formula	space group	case	functional	remark	computed energy band gap [eV]
hexagonal Cu3Co2Zr3	P-62m, hexagonal	-2.25% uniaxial strain along [0001]	DFT (PBEsol)	-	0.00
monoclinic SnZnPb2Te4	P2/m, monoclinic	on the lattice of Pb2CdSnTe4	r2SCAN meta-GGA	-	0.00
Mn4Ni5	I4/mmm	-	HSE03	not the ground state; doubtful	0.00
hexagonal Sb3Te3O	P6_3/m, hexagonal	on the lattice of Sb3Se3O	MS2	-	0.00
orthorhombic GaSnBO4	Pnma, orthorhombic	-	B3LYP	-	4.49
cubic HfCa6S8	Fm-3m, cubic	+1.5% uniaxial strain along [111]	SOGGA11-X	-	5.10
Mg4IrPtAl2	P-6m2	-	mBEEF	-	0.00
orthorhombic NiPt2Mn3Fe2	Pmm2, orthorhombic	+1.5% biaxial strain in the (001) plane	r2SCAN meta-GGA	-	0.00
triclinic ordered Ga0.5Al0.5P0.25Sb0.75	P1, triclinic	-	B3LYP	-	1.87
ordered Sn0.5Ge0.5Bi2Se4	-	isolated sheet, +1% biaxial strain in its plane	HSE06+D3(BJ)	doubtful: the run may have ended in a false, metastable or unconverged electronic or spin state	0.30
cubic CoTaGe	F-43m, cubic	-	HSE06 hybrid DFT	-	1.76
orthorhombic Pd3Rh	Pmmm, orthorhombic	-	HSE12s	-	0.00
monoclinic Zr2HfS3Se3	Cm, monoclinic	-0.8% biaxial strain in the (001) plane	HSE06+D3(BJ)	-	1.21
LaSnO2Br	Fmm2	-	HSE06 hybrid DFT	-	3.06
Tl2PdF3Br	Amm2	+6.75% shear strain between [001] and [100]	MS0	-	1.79
monoclinic Ti8C2N3	C2/m, monoclinic	at 3 GPa	HSE06 hybrid DFT	-	0.00
Si3N	Cmmm	-	HSE12s	-	0.00
tetragonal PtRh5	P4/mmm, tetragonal	-	DFT (PBEsol)	-	0.00
trigonal Ga2Fe2O5	P-3m1, trigonal	spins alternating (11-20) planes	vdW-DF-cx	-	0.00
cubic AuCr3	Pm-3n, cubic	on the lattice of V3Au	HSE03	-	0.00
MgZn3Se4	P-43m	-	DD-r2SCANH	-	3.06
rhombohedral Bi2Au3KRb2	R-3m, rhombohedral	+1.5% shear strain between [0001] and [11-20]	HSE06 hybrid DFT	-	1.48
HgPbSSe	P2/m	at 6 GPa	HSE03	-	0.00
Cd4ZnSTeSe3	C2	+2.4% uniaxial strain along [010], other dimensions held	M11	-	6.45